formula, functional, remark, minimum energy thermochemically required for the reaction at 0 K [eV]
gas-phase dissociative ionization e⁻ + SnH2(NMe2)2 → SnH2(NMe2)⁺ + NMe2 + 2 e⁻, r2SCAN-D4//ωB97X-D3(BJ), not checked against measurements, 8.85
polar dissociation of an isolated SiCl(OH)3 molecule to Si(OH)3⁺ and Cl⁻ by electron impact, B2GP-PLYP-D3(BJ)//ωB97X-D3(BJ), not checked against measurements, 8.17